Formula; Space group; Case; Functional; Remark; Result
BaMg3; Fm-3m; -; DFT (LDA); doubtful: it includes the strain energy of another functional's geometry; ΔEf -0.04 eV/atom
YbAl2Si2; P-3m1, No. 164; neutral H_{i}, vs. pure elements, 30 atoms/cell; PET-OMat-S (machine-learned potential); doubtful: it relaxed to a cell whose proportions differ from the given one's by over 8%; defect formation energy 0.49 eV
InAlCl6; -; Se substituting for Cl in a sheet, 1 in 24; BLYP; -; "total spin moment per cell 1 Bohr magnetons; maximum atom-resolved spin moment 0.876 Bohr magnetons"
RbGeSbBr6; P312, No. 149; -; DFT-PBEsol; -; bulk modulus 11 GPa
PtPd3Se8; C2/m, No. 12; 2D sheet, 1-layer; HSE06+BSE; -; "Eb (lowest direct exciton) 0.375 eV; excitation energy of the lowest-lying bright excitonic state 1.108 eV"
In2Ga2Al3Sb7; P1; As substituting for Sb (site 3 of 7), 1 in 14; DFT-PBEsol; -; "calculated width of the largest electronic gap close to EF 0.318 eV; calculated energy of the lowest unoccupied state relative to the highest occupied state 0.318 eV"
AuGaS2; R-3m, No. 166; -; DFT-PBEsol; -; lowest zone-center optical phonon frequency (negative if imaginary) 67.58 cm⁻¹
Ac2S2Te; P-3m1, No. 164; -; DFT-PBEsol; without LO-TO splitting; highest Γ-point phonon frequency 244 cm⁻¹
Ni3GaTe2; P6_3/mmc, No. 194; -; HSE06+D3(BJ); -; calculated E_gap 0.00 eV
Ca2IrPdZn; Imm2; (100) surface, 4.2 Å film; DFT-r2SCAN; -; surface energy γ 1.10 J m⁻²
Sc3MnS6; R3, No. 146; Pb_{Sc} (site 1 of 3), substituted fraction x = 1/9; DFT-PBEsol; -; energy of substitution 4.03 eV
Nb2Co2In; P4/mbm, No. 127; (101) surface plane, 7.0 Å thick film; DFT-HSE06; -; calculated E_gap 0.00 eV
InPd4Sb3; Imm2, No. 44; (010) surface plane, 11.2 Å thick film; DFT-r2SCAN; -; surface energy γ 1.08 J m⁻²
Zr5GaSn2; C2/c, No. 15; neutral Zr_{Sn}, vs. pure elements, 32 atoms/cell; DFT-r2SCAN; -; defect formation energy 2.36 eV
EuCd2Sb2; P-3m1, No. 164; (0001) surface plane, 14.9 Å thick film; DFT-PBEsol; -; surface energy γ 0.43 J m⁻²
ZrTiFe2H2; C2/m, No. 12; -; DFT-r2SCAN; doubtful: the cells may be in different spin or electronic states, so their differences needn't come from the stated change; V/N 10.2 A^3/atom